Cd2SeO in Cm by PBEsol (remark: doubtful: the cell and its end members may not have kept one structure) → energy of mixing from CdSe and CdO in the P63mc structure 78.08 meV/atom